La7Mo7O30 in R-3, No. 148 | r2SCAN+U | linear strain along a (%) per 1% increase in volume 0.38 | Δc/c (%) per 1% ΔV/V 0.24
Ba3Rh(CN)3 in P63/m, holes | r2SCAN with spin–orbit coupling (remark: The undoped crystal's own electrons and holes change the coefficient by 10 μV/K or more up to 10¹⁹ per cm³ at 600 K and up to 10²⁰ at 900 K, and the second set's often at heavier doping and lower temperature too. Those values, of which some even have their sign reversed, hang on the gap, and on giving electrons and holes the same relaxation time. r2SCAN usually makes a gap too narrow. HSE06 gives these bands a gap of 0.97 eV) | thermoelectric power (TEP) at 600 K with doping of 1e+18 per cubic centimetre 132 μV/K | thermoelectric power (TEP) at 600 K with doping of 1e+19 per cubic centimetre 509 μV/K | thermoelectric power (TEP) at 600 K with doping of 1e+20 per cubic centimetre 331 μV/K | thermoelectric power (TEP) at 600 K with doping of 1e+21 per cubic centimetre 129 μV/K
FeAlF6 in R-3, No. 148 | r2SCAN+U | specific isochoric heat capacity cv at T = 298 K 0.794 J/g·K
CaAuScSe3 in P21/m, No. 11, valence-band holes | r2SCAN with spin–orbit coupling (remark: The undoped crystal's own electrons and holes change the coefficient by 10 μV/K or more up to 10¹⁹ per cm³ at 300 K, up to 10²⁰ at 600 K and up to 10²⁰ at 900 K, and the second set's often at heavier doping and lower temperature too. Those values hang on the gap, and on giving electrons and holes the same relaxation time. r2SCAN usually makes a gap too narrow. HSE06 gives these bands a gap of 0.18 eV) | thermoelectric power (TEP) at 600 K with doping of 1e+18 per cubic centimetre 17 μV/K | thermoelectric power (TEP) at 600 K with doping of 1e+19 per cubic centimetre 29 μV/K | thermoelectric power (TEP) at 600 K with doping of 1e+20 per cubic centimetre 91 μV/K | thermoelectric power (TEP) at 600 K with doping of 1e+21 per cubic centimetre 10 μV/K
Bi2Mo3O12 in C2/c, No. 15 | hybrid DFT (HSE06) | high-frequency dielectric constant 4.69 | refractive index 2.17 | refractive index anisotropy (Δn) 0.118 | below-gap reflectance 0.136 | αe 32.3 Å³ per formula unit
Ruddlesden–Popper Sr4Ru3O10 in Cmce, No. 64 | DFT (r2SCAN) | magnetization M 0.35 Bohr magnetons per atom
Ba2YInSe5 in Cmc21, at 600 K | r2SCAN+rVV10 | cutoff frequency for 50% of the phonon heat transport 36 1/cm | cutoff frequency for 90% of the phonon heat transport 92 1/cm
weberite-type La3NbO7 in Pnma, No. 62 | DFT (r2SCAN) (remark: without LO-TO splitting) | maximum zone-center phonon frequency (no LO-TO splitting) 821 1/cm